The ligand transfer F* + Al(CH3)3 → CH3* + AlF(CH3)2, which hands CH3 to a top In atom (originally bonded to 3 O and 3 F; already with 1 CH3 in place of as many F) on fluorine-terminated bixbyite-type In$_{2}$O$_{3}$(111) with a F surface density of 3.4 nm⁻² (1.78 nm² surface cell) was studied in ωB97M-V//r²SCAN+rVV10 (remark: not checked against measurements; the reagent may bind far more strongly at the surface's O), where its reactant adsorption energy before reaction (negative means binding) equals -1.68 eV.
Within r²SCAN+rVV10, polar orthorhombic (Pca21) ZrO$_{2}$ with La on 6.25% of the cation sites and compensating vacancies on 1.56% of the O sites (+3% biaxial strain relative to the polar phase's (111) plane, lowest-energy orientation for this phase, one Zr$_{30}$La$_{2}$O$_{63}$ SQS cell) is found to have a cell volume per cation of 35.51 Å3 and an average in-plane stress (positive = tensile, negative = compressive) of 6.7 GPa.
The reaction Si-O + H2S → Si-SH + H-O of one molecule with one Si-O bond in fluorine-doped silicate glass (SiOF) with 7 at% F (Si$_{36}$F$_{8}$O$_{68}$ supercell) (lowest among the bonds of this kind examined) was studied in rev-vdW-DF2 on r²SCAN+rVV10 geometries (remark: barely checked against measurements; the glass is a bond-switching model; probably about 0.2 eV too low, to judge by coupled cluster on molecules), where its transition-state energy relative to the gas-phase molecule and pristine glass equals 1.20 eV.
Within HSE06 on r²SCAN geometries, an O atom (bonded to 2 In and 2 Zn; to 2 In and 1 Zn without the defect; 2.79 Å from the defect) at an O vacancy (charge 0; the missing O was bonded to 2 In and 2 Zn; nearest metals In at 1.7 Å, Zn at 1.7 Å, In at 2.4 Å, Zn at 2.7 Å and Zn at 3.1 Å) in amorphous In-Ga-Zn oxide (In:Ga:Zn = 5:1:6) (remark: such values missed their lab check; a learned potential made the glass) is found to have a nuclear quadrupole coupling constant C_Q of ¹⁷O of 4.51 MHz.
A surface Co atom (bonded to 9 Co, and to Si and I of the adsorbate; 0.1 Å above the adsorbate-free surface's top heavy atom; one of 2 alike) beside reacted SiI4 (split into Si (on Co) and 4 × I (on Co)) on bare Co(0001) surface (1.19 nm⁻² coverage) was studied in r²SCAN ΔSCF on r²SCAN+rVV10 geometries (remark: its lab check passed, but had no case like this; other products may be lower; about the mean of a spin-split line), where its XPS chemical shift of Co 2p3/2 from the substrate component equals -0.12 eV, its Co 2p3/2 XPS shift due to initial-state effects, measured from the substrate's own peak equals -0.15 eV and its final-state relaxation term in BE(Co 2p3/2) − BE(substrate Co 2p3/2) equals 0.03 eV.
Within rev-vdW-DF2, the band of the C-C stretch of CH3 bonded to C (mixed with the C-C stretch of C bonded to three C and Ru; the lower in wavenumber of 2 such; one mode per cell) at the reacting site after the step Ru(dmbd)(CO)3 → Ru(dmbd)(CO)2* + CO* (dmbd = 2,3-dimethylbutadiene) on bare Al(111) (1.1 nm² cell) (remark: the product may have lower forms) is found to have a mean bond distance of the stretching bonds of 1.502 angstrom.
An O atom (bonded to 3 Ga; 2.75 Å from the defect) at an O vacancy (charge +2; the missing O was bonded to 3 Ga; nearest metals Ga at 1.8 Å, Ga at 2.1 Å, Ga at 2.4 Å, Ga at 2.8 Å and Ga at 3.3 Å) in a-Ga$_{2}$O$_{3}$ was studied in LAK on r²SCAN geometries (remark: such values missed their lab check; a learned potential made the glass; the structure isn't a minimum in HSE06; includes a lasting rearrangement of the glass), where its nuclear quadrupole coupling constant C_Q of ¹⁷O equals 5.31 MHz.
Within r²SCAN on HSE06 geometries, a pair made of boron on the gallium site and manganese on the gallium site (BGa–MnGa) in wurtzite gallium nitride (P6$_{3}$mc) (charge 0, spin 2, about C1 symmetry, nucleus: B with 4 N at 1.62 to 1.68 Å, part of the defect, 3.14 Å from the atom with the most spin) (remark: in a test radical the isotropic part was over 25% off the all-electron value) is found to have a ¹¹B isotropic HFCC of 4.17 MHz and a dipolar hyperfine coupling T of ¹¹B (A∥ = a$_{iso}$ + 2T) of 0.84 MHz.
Within GGA-PBEsol, the band of the C-C stretch of CH3 bonded to C (mixed with the skeletal bend at SiH2 bonded to N and O; bend of OH bonded to Ga and In; the 4th highest in wavenumber of 4 such; one mode per cell) at the reacting site before the step O-SiH2(NHtBu)* + H2O → O-SiH2(OH)* + tBuNH2 (earlier: SiH2(NHtBu)2 binds at O-H and loses NHtBu as tBuNH2) on amorphous InGaZnO$_{4}$ slab bearing 6.9 OH per square nanometer of surface (cell area 1.2 nm²) (remark: such values missed their lab check in r2SCAN+rVV10; one small patch, and a learned potential made the glass) is found to have a ν̃_harm of 745 cm^-1.
A pair made of calcium on the aluminum site and fluorine on the oxygen site (CaAl–FO) in α-alumina (R-3c) (charge -1, spin 1/2, about C1 symmetry, nucleus: O with 4 Al at 1.86 to 1.99 Å, 1.88 Å from the atom with the most spin) was studied in PBEsol on HSE06 geometries (remark: this charge is never the stable one), where its Fermi contact hyperfine coupling a$_{iso}$ of ¹⁷O equals -103 MHz, its ¹⁷O dipolar hyperfine coupling T (A∥ = a$_{iso}$ + 2T) equals -5.44 MHz, its quadrupolar coupling constant χ of oxygen-17 equals 1.98 MHz and its ∫(ρ↑ − ρ↓) dV over the atom's Voronoi cell equals 0.064 electrons.
a shorted capacitor of polar (Pca21) Hf0.5Zr0.5O2 (111) between Pt(111) electrodes (6 cation planes thick, ordered alloy, fcc Pt strained to fit the film, abrupt single-domain model, polarization counted from cubic fluorite, with 1/2 N added for each outermost cation at its top interface, polarized toward the top interface) was studied in PBEsol on r²SCAN+rVV10 geometries (remark: the same calculation in HSE06 missed its lab check; an electrode reconstructed), where its electron barrier Φ$_{e}$ at the interface with negative bound polarization charge equals 2.09 eV, its n-type SBH (polarization into the interface) equals 1.83 eV, its hole Schottky barrier height with polarization pointing away from the interface equals 1.96 eV and its hole Schottky barrier height with polarization pointing toward the interface equals 2.22 eV.
Within RPBE on r²SCAN geometries, V at an Ir site in a-Ir$_{45}$Ta$_{55}$ (averaged over sites) (remark: the same calculation in r2SCAN missed its lab check; a learned potential made the glass; some hops end in hardly any well; only 2 sites gave a value; sites were chosen for an easy hop of the host's atom) is found to have a vacancy-hop activation energy relative to Ir self-diffusion (migration barrier difference minus binding energy) of 0.15 eV.
the reaction Al(C2H5)(acac)* → Al(C2H5)* + acac* on Al/Cu-terminated η2-CuAl(001) (axes b < c < a) (acac: acetylacetonate) was studied in RPBE//rev-vdW-DF2 (remark: this method puts whole depositions too far uphill), where its Δ$_{r}$E for separately adsorbed species equals 0.59 eV.
the reaction 5 Ti(CH3CH(CH3)O)4(g) + 3 SiH3N(CH3)2(g) → Ti5Si3(s) + 20 CH3C(CH3)O(g) + 3 CH3NCH2(g) + 16 H2(g) was studied in optB88-vdW//rev-vdW-DF2 (remark: this method missed its lab check, putting depositions too far uphill), where its electronic energy of reaction equals 35.36 eV, its reaction Gibbs energy at 200 °C with all gaseous species at partial pressures of 1 bar equals 8.97 eV, its reaction Gibbs energy at 300 °C with all gaseous species at partial pressures of 1 bar equals 4.35 eV and its reaction Gibbs energy at 400 °C with all gaseous species at partial pressures of 1 bar equals -0.28 eV.
CH$_{3}$OH adsorbed on I-precovered Mo(110) with 5.3 I atoms per nm² (surface cell area 1.12 nm²) was studied in rev-vdW-DF2 (remark: the layer rearranges into a higher form than its reference, and a lower one may exist), where its nearest-neighbour O_ads–Mo_surf distance equals 2.24 angstrom, its longest carbon-hydrogen bond length in the adsorbate equals 1.10 angstrom, its C–O bond length in the adsorbate equals 1.44 angstrom and its O–H bond length in the adsorbate equals 0.98 angstrom.
Within ωB97X-D3(BJ), the saddle point for the gas-phase SiH$_{3}$N(CH$_{3}$)$_{2}$ + CH$_{3}$CH(CH$_{3}$)OH → SiH$_{3}$OCH(CH$_{3}$)$_{2}$ + HN(CH$_{3}$)$_{2}$ protonolysis reaction (singlet pathway) is found to have a magnitude of ν$_{imag}$ of 1159 cm^-1 and a q$_{Hirshfeld}$ (first reactant fragment) of 0.07 e.
Within B3LYP-D4/C-PCM with no outer waters, [Ca(C$_{2}$H$_{3}$O$_{2}$)(OH)(H$_{2}$O)$_{4}$] in aqueous solution (distorted capped octahedral, singlet, ligand bound by 2 carboxyl O; ligand, in any protonation state: acetate) is found to have a Ca–O(carboxy) bond length, shortest of 2.435 angstrom, a length of the longest calcium–carboxyl oxygen bond of 2.441 angstrom, a Ca–O distance to the hydroxido ligand of 2.302 angstrom, a length of the shortest Ca–OH₂ bond of 2.396 angstrom and a longest Ca–water bond distance of 2.557 angstrom.
the transition state of the gas-phase ligand exchange Ni(CH2CHCH2)Cp + Al(C2H5)3 → Ni(C2H5)Cp + Al(CH2CHCH2)(C2H5)2 (singlet path, step 1 of 2) was studied in ωB97X-D3(BJ) (remark: spin-contaminated), where its Ni-C internuclear distance for the bond broken in going from reactants to products equals 2.05 angstrom, its Ni–C Mayer BO (bond cleaved in the reaction) equals 1.53, its Al-C internuclear distance for the bond broken in going from reactants to products equals 2.02 angstrom, its Al–C Mayer BO (bond cleaved in the reaction) equals 0.82, its Ni–C distance (bond formed in the reaction) equals 2.57 angstrom and its nickel-carbon bond order from Mayer analysis for the bond that the reaction forms equals 0.22.
Co_6 on the α-cristobalite SiO$_{2}$(101) surface, surface Cl concentration 4.9 nm⁻² (lowest-energy non-flat-lying structure) was studied in r²SCAN+rVV10, where its d$_{min}$(Co-Co) in the cluster equals 2.23 angstrom, its shortest interatomic distance to Cl in the surface equals 2.49 angstrom, its Q$_{Bader}$ of the cluster equals 0.07 e, its net Hirshfeld spin moment of the cluster equals 13.9 μ_B and its cluster adhesion energy referenced to the unrelaxed gas-phase cluster in its supported shape (positive means bound) equals 0.85 eV.
Within HSE, iron on the yttrium site (FeY) in cubic yttrium oxide (Ia-3) (6-coordinate Y site, mean Y–O bond length 2.28 Å, spin-only moments 3 μB (charge +2) and 4 μB (charge +1)) (remark: the host also self-traps holes; such barriers missed their lab check, and real ones can be far lower) is found to have a classical barrier for hole capture at charge state +1 (configuration-coordinate diagram) of 0.06 eV and a hole capture barrier from Marcus theory (initial charge state +1) of 0.07 eV.
A C atom (in C3H9NOZr; bonded to 3 H and C) of the adsorbed product of the step (O)2Zr(NEtMe)2* + H2O → (O)2Zr(NEtMe)(OH)* + HNEtMe (earlier: Zr(NEtMe)4 binds at O-H and loses NEtMe as HNEtMe, then the grafted group loses NEtMe as HNEtMe to another O-H) on surface-hydroxylated m-ZrO$_{2}$(-111) (4.5 OH_br/nm²) (0.75 nm⁻² coverage) was studied in r²SCAN ΔSCF on r²SCAN+rVV10 geometries (remark: not checked against measurements; the product may have lower forms), where its shift in C 1s core-electron binding energy from that of C bonded to 3 H and C in gas-phase Zr(NEtMe)4 equals -0.60 eV, its initial-state part of the C 1s shift (relative to C bonded to 3 H and C in gaseous Zr(NEtMe)4) equals 0.23 eV and its final-state (screening) part of the C 1s shift (relative to C bonded to 3 H and C in gaseous Zr(NEtMe)4) equals -0.83 eV.
Within r²SCAN+rVV10 on rev-vdW-DF2 geometries, an ordered monolayer of the carboxylic acid C7H5F9O2 (R-COOH → RCOO* + H*, R = 1H,1H,2H,2H-perfluorohexyl, H* on a surface anion) on bare rutile TiO$_{2}$(110) (2.09 molecules per square nanometre, with 2 in the computational cell) (remark: not checked against measurements; sensitive to the slab's thickness) is found to have a SAM formation energy per molecule vs the unfunctionalized surface and gas-phase precursor (negative if exothermic) of -2.62 eV.
Within G0W0@ωB97X-D3(BJ)//ωB97X-D3(BJ), gaseous V(vinyl)Cl3 (name: trichloro(vinyl)vanadium) (remark: not checked against measurements) is found to have a vertical ionization energy from occupied level 13 (counted from the HOMO, degenerate levels as one) of 15.0 eV, a vertical ionization energy from occupied level 14 (counted from the HOMO, degenerate levels as one) of 16.4 eV, a vertical ionization energy from occupied level 15 (counted from the HOMO, degenerate levels as one) of 19.5 eV, a vertical ionization energy from occupied level 16 (counted from the HOMO, degenerate levels as one) of 24.8 eV and a vertical ionization energy from occupied level 17 (counted from the HOMO, degenerate levels as one) of 24.9 eV.
An O atom (bonded to 1 Ga and 3 Zn; 3.25 Å from the defect) at interstitial H (charge -1; as H on metal; nearest metals Zn at 1.7 Å, Zn at 1.7 Å, Zn at 3.1 Å, Zn at 3.1 Å and Zn at 3.3 Å) in amorphous In-Ga-Zn oxide (In:Ga:Zn = 1:3:6) was studied in LAK on r²SCAN geometries (remark: such values missed their lab check; a learned potential made the glass; usually not the lowest form at this charge), where its nuclear quadrupole coupling constant C_Q of ¹⁷O equals 3.06 MHz.
Within HISS, a Si dangling bond (backed by three Si, a centre of the Pb family) with added Br near the interface of Si4O5N2 on Si(001) (0.9 Å into the Si from interface 1) (remark: one site in one model; the site was built around H, so may be tight; a lower structure may be missing; not checked against measurements) is found to have an E$_{b}$(Br) at constant q = 0 (vs. free Br atom, E$_{b}$ > 0 means bound) of 0.93 eV, a BE relative to gas-phase atomic Br (E$_{F}$ − E$_{V}$ = 0 in Si, positive = favorable binding) of 0.93 eV, a binding energy referenced to a single Br atom in vacuum (Fermi level midway between the Si VBM and CBM, positive for exothermic binding) of 0.93 eV and a binding energy relative to an isolated Br atom with the Fermi level at the Si conduction band minimum (positive = bound) of 0.93 eV.
The ligand transfer Cl* + Htfac → tfac* + HCl (tfac = trifluoroacetylacetonate), which hands tfac to a top Hf atom (originally bonded to 4 O and 3 Cl) on chlorinated monoclinic HfO2(-111), with 9.2 Cl per nm² (1.31 nm² cell) was studied in r²SCAN+rVV10 (remark: includes the strain of a crowded layer), where its Bader charge of the reacting Hf atom at the transition state equals 2.69 e, its Bader charge of the reacting Cl atom at the transition state equals -0.55 e and its Bader charge of the reacting H atom at the transition state equals 0.46 e.
Within rev-vdW-DF2, the reaction cyclo[CH(O)CHCHCHCH]* → cyclo[CCHCH(O)CHCH]* + H* on Rh(100) (remark: this method missed its lab check) is found to have an activation barrier relative to the adsorbed reactant of 0.90 eV.
Within LC-ωPBE-D3(BJ)/SMD//B3LYP-D4, W-O bond breaking by HF(aq) in WO$_{3}$ modeled as a WO$_{2}$(OH)-OWO$_{2}$OH cluster (microsolvated by 4 extra waters, 1 mol/L etchant, metal binds the entering ligand first) (remark: this method missed its lab check; the change with temperature is unreliable; the metal has fewer neighbors than in many solids, so may react far more easily than its film; the metal may hold too few waters; ωB97M-V's barriers on metals are below measured ones; forms with a further bridge, which can be much lower, were left out) is found to have a per-bond log10 TST rate (rate in s⁻¹) for 1 M etchant at T = 80 °C of 4.6.
An O atom (bonded to 1 C at 1.30 Å, 1 Ti at 2.08 Å and 1 Zr at 2.18 Å; bonded to the added C; 1.7 Å into the monoclinic ZrO2(010) from the electrode's outer plane) at interstitial C (1.3 Å outside the electrode's outer plane) in a stack of monoclinic ZrO2(010) between TiN(001) electrodes with 5.5 more O per nm² was studied in r²SCAN ΔSCF (remark: atoms' shifts narrowly missed their lab check; one small model of the interface; the oxide's binding energies are probably too high), where its O 1s BE (vs. E$_{F}$, calibrated to one measured line) equals 532.59 eV.
a short-circuited W(110)/Hf$_{0.5}$Zr$_{0.5}$O$_{2}$(001)/W(110) capacitor with a polar Pca2_1 film (8 cation planes thick, ordered alloy, bcc W strained to fit the film, abrupt single-domain model, polarization counted from cubic fluorite, with 1/6 O removed for each outermost cation at its top interface, at the top electrode) was studied in PBEsol with a finer k-mesh on r²SCAN+rVV10 geometries (remark: the same calculation in r2SCAN+rVV10 missed its lab check; includes any change in the interface's bonding), where its n-type SBH difference between polarization states (away from minus toward the electrode) equals -0.33 eV.
The reaction Cd(NMe2)* + F* → Cd vacancy + CdF(NMe2)(g) at a top Cd atom (originally bonded to 7 F) on CdF$_{2}$ surface with (111) orientation (1.50 nm² surface cell) was studied in HSE06-D3(BJ)//r²SCAN+rVV10 (remark: not checked against measurements; a state may be metastable), where its desorption energy (E$_{des}$) of the etch product equals 3.86 eV.
Within r²SCAN, C on N's site next to a vacancy of N in β-Si3N4 (P63/m) (on the N site with 3 Si neighbours at a mean 1.74 Å and the N site with 3 Si neighbours at a mean 1.74 Å, net spin 0 μB at charge -2 and 1 μB at charge -3) (remark: the pair isn't bound at some charges; such energies were too low in their lab check) is found to have an optical ionization energy (vertical) for electron detrapping from charge -3 of 1.00 eV and a vertical transition energy for radiative hole capture, initial charge state -3 of 3.99 eV.